Computed values

[DFT-r2SCAN] triclinic GaS₃Sr (P-1): valence-band separation Ev1 − Ev2 = 0.45 eV
[r2SCAN+rVV10] CsLiThTe3 (Cmcm): valence-band separation Ev1 − Ev2 = 0.00 eV
[r2SCAN+rVV10] triclinic C₉H₇ClN₂ (P-1): valence-band separation Ev1 − Ev2 = 0.00 eV
[DFT-r2SCAN] La6MgGe2S14 (P3): valence-band separation Ev1 − Ev2 = 0.05 eV
[DFT-r2SCAN] monoclinic As₂CsO₈Ta (C2/m): valence-band separation Ev1 − Ev2 = 0.01 eV
[DFT-r2SCAN] orthorhombic Al₂O₉Pb₂Si₂ (Pbcn): valence-band separation Ev1 − Ev2 = 0.02 eV
[r2SCAN+rVV10] orthorhombic AgBr₄Li₃ (Pmn2₁): valence-band separation Ev1 − Ev2 = 0.00 eV
[r2SCAN+rVV10] hexagonal AlAs₄Na₃Sr₃ (P6₃mc): valence-band separation Ev1 − Ev2 = 0.14 eV
[DFT-r2SCAN] Zn3BeS4 (R3m): valence-band separation Ev1 − Ev2 = 0.00 eV
[DFT-r2SCAN] cubic ordered In₀.₇₅Al₀.₂₅P (P-43m): valence-band separation Ev1 − Ev2 = 0.00 eV
[r2SCAN+rVV10] monoclinic Br₅FK₆ (C2/m): valence-band separation Ev1 − Ev2 = 0.00 eV
[r2SCAN+rVV10] KErIn2I6 (R3): valence-band separation Ev1 − Ev2 = 0.41 eV
[r2SCAN+rVV10] monoclinic F₂H₄N₂Sn (C2/m): valence-band separation Ev1 − Ev2 = 1.15 eV
[DFT-r2SCAN] monoclinic IrK₃Rh₂Se₆ (C2/m): valence-band separation Ev1 − Ev2 = 0.15 eV
[DFT-r2SCAN] rhombohedral NpO₁₂Ta₃Tl₂ (R-3m): valence-band separation Ev1 − Ev2 = 0.27 eV
[DFT-r2SCAN] rhombohedral Ba₃Mo₂O₉ (R-3c): valence-band separation Ev1 − Ev2 = 0.01 eV